DFT results

Q: What does HSE give for the (010) surface of Hg3ZnS4 in Cm (10.1 Å film)?
A: The surface energy σ is 0.24 J m-2.

Q: What does r2SCAN+SOC give for the (100) surface of MoSi2-type Au2Al in I4/mmm (8.3 Å film)?
A: The work function Φ is 4.56 eV.

Task: estimate the r²SCAN result for a mercury substitutional on gallium (HgGa) in Ca3GaO in Pm-3m (1 in 7).
Answer: ΔE_sub -0.12 eV

Task: estimate the GGA-PBEsol result for SrCaSe3S in Aem2.
Answer: electron effective mass 0.37 m_0

Task: estimate the HSE result for the (110) surface of tetragonal CeC2 (7.9 Å film).
Answer: work function Φ 2.43 eV
When CeC2 (I4/mmm) is measured, the work function is 2.49 eV.

Task: estimate the PET-OMat-S (machine-learned potential) result for Sc3VRu4 in P4/mmm.
Answer: cell volume per atom 15.8 A^3/atom

Task: estimate the GGA-PBEsol result for a neutral U vacancy in UCu5 in F-43m (24-atom cell) (remark: doubtful: the cells may be in different spin or electronic states, so their differences needn't come from the stated change).
Answer: total spin moment per cell 5.11 μ_B

Q: What does PET-OMat-S (machine-learned potential) give for Y4SiPTe2 in P2/m?
A: The formation energy from the elements is -1.38 eV atom⁻¹.

Q: What does GGA-PBEsol give for a tantalum substitutional on niobium (TaNb) in LiNbO2 in R3m (1 in 13)?
A: The ΔE_sub is 0.07 eV.

Q: What does AM05 give for La3Pd2CuIn3 in P31m?
A: The mean density of states in a window of roughly ±0.4 eV centred on EF is 0.616 states/eV per atom.

Task: estimate the sX-LDA result for the (100) surface of Pb2SnS3 in Imm2 (8.3 Å film).
Answer: calculated minimum direct band gap 1.391 eV

Q: What does LDA give for a zinc substitutional on germanium (ZnGe) in CuAl2-type FeGe2 (1 in 16)?
A: The mean density of states in a window of roughly ±0.4 eV centred on EF is 0.572 states/eV per atom, the spin polarisation near the Fermi level is -27.26 %, the total spin moment per cell is 9.162 μ_B and the largest local spin magnetic moment μ_spin is 1.250 μ_B.

Task: estimate the r²SCAN result for the (100) surface of MgCu5 in C2/m (7.8 Å film).
Answer: surface energy σ 1.76 J m-2

Q: What does EAM (force field) give for Cu7Al3 in C2/m?
A: The cell volume per atom is 12.2 A^3/atom.

Task: estimate the HSE result for the (010) surface of Sr2Ag2In in C2/c (9.1 Å film).
Answer: mean density of states in a window of roughly ±0.2 eV centred on EF 0.510 states/eV per atom

Task: estimate the mBEEF result for the (0001) surface of Mg3Zr4 in P63/m (5.0 Å film).
Answer: mean density of states in a window of roughly ±0.2 eV centred on EF 1.152 states/eV per atom

Task: estimate the r²SCAN result for a bromine substitutional on tellurium (BrTe) (site 1 of 2) in La8GeP3Te4 in R-3m (1 in 8).
Answer: mean density of states in a window of roughly ±0.4 eV centred on EF 0.395 states/eV per atom

Q: What does r2SCAN+SOC give for the (110) surface of Y3Te2Se in I4/mmm (5.9 Å film) (remark: doubtful: it includes the strain energy of another functional's geometry)?
A: The surface energy σ is 0.32 J m-2.

Q: What does PET-MAD-S 1.6 (machine-learned potential) give for a tin substitutional on indium (SnIn) (site 5 of 5) in In5AlAs6 in Pm (1 in 10)?
A: The ΔE_sub is 0.56 eV.

Q: What does r2SCAN+D3(BJ) give for the neutral sulfur vacancy (VS) (site 2 of 3) in NbWS3Te in Pm (36-atom cell)?
A: The average outward displacement of the defect's nearest neighbors is 0.163 Å and the largest host-atom relaxation distance is 0.302 Å.

Task: estimate the GGA-PBEsol result for the (10-11) surface of Ag4Sn2Se5 in R-3m (7.2 Å film).
Answer: surface energy σ 0.18 J m-2

Q: What does LDA give for Cu2CdGeS2Te2 in Fmm2?
A: The calculated E_gap (HOMO-LUMO) is 0.000 eV.

Q: What does PBEsol+DMFT give for the (10-10) surface of Zr2Fe3Si in P63/mmc (4.3 Å film)?
A: The largest long-lived d-shell local moment in the paramagnetic state is 2.155 μ_B and the maximum short-time (τ = 0) d-shell moment is 2.467 μ_B.

Q: What does r²SCAN give for V9Mo2 in C2/m?
A: The mean density of states in a window of roughly ±0.4 eV centred on EF is 1.298 states/eV per atom.

Q: What does GGA-PBEsol give for the (100) surface of SrMgGaGe2 in I-4m2 (6.5 Å film)?
A: The surface energy σ is 0.86 J m-2.

Q: What does r²SCAN give for an iron substitutional on lead (FePb) in scrutinyite (PbO2) (6.25% Fe) (remark: doubtful: the moment doesn't fit the electron count, so bands are partly filled on this k-mesh)?
A: The calculated E_gap (HOMO-LUMO) is 0.000 eV.

Q: What does HSE12s give for the (11-20) surface of KCuSe in P63/mmc (4.1 Å film)?
A: The calculated bandgap is 2.73 eV.

Task: estimate the GGA-PBEsol result for Cs2InCl5 in P4/mmm.
Answer: calculated maximum gap around the Fermi energy 2.893 eV and calculated E_gap (HOMO-LUMO) 2.893 eV

Task: estimate the r2SCAN+rVV10 result for HfNb2Zr3GeSi2 in Amm2.
Answer: mean density of states in a window of roughly ±0.4 eV centred on EF 0.451 states/eV per atom

Task: estimate the optB86b-vdW result for Hf2PSe2 in R-3m.
Answer: mean density of states in a window of roughly ±0.2 eV centred on EF 0.300 states/eV per atom

Task: estimate the GGA-PBEsol result for the (11-20) surface of Na4AgI5 in R-3m (4.5 Å film).
Answer: electron affinity χ 2.53 eV

Task: estimate the HSEsol result for a freestanding sheet of ZrPtSe2Te2 in Cm (2 layers) (remark: doubtful).
Answer: ionization energy 5.34 eV